RPBE on r²SCAN geometries predicts that dissolved Y in tantalum nitride (P-62m) (rich limits from the elemental reference phases or the onset of spontaneous vacancy formation, neglecting secondary compound phases) (remark: the same calculation in r2SCAN missed its lab check; may not be converged with the cell's size; this route is in doubt) has an activation energy for Ta-vacancy-mediated diffusion at equilibrium under Ta-rich conditions, referenced to the most stable site of 5.87 eV and a N-rich equilibrium activation enthalpy of diffusion via V_Ta, with its most stable site as the zero of energy of 3.91 eV.